Computed values

We ran HSE06 on molybdenum in an interstitial position in monoclinic HfO$_{2}$ (P2$_{1}$/c) (charge -3, spin 1/2, about C1 symmetry, nucleus: Mo with 4 O at 2.10 to 2.23 Å and 6 Hf at 2.55 to 2.75 Å, part of the defect and with the most spin) (remark: transition-metal guests' couplings missed their lab check; this charge is never the stable one; the orbital term is left out, and may be large) and found that its principal value of A(⁹⁵Mo) smallest in magnitude is -144 MHz, its principal value of A(⁹⁵Mo) second largest in magnitude is -159 MHz, its largest-magnitude principal value of the ⁹⁵Mo hyperfine tensor is -207 MHz and its ⁹⁵Mo isotropic HFCC due to spin polarization of the core electrons is 5.29 MHz.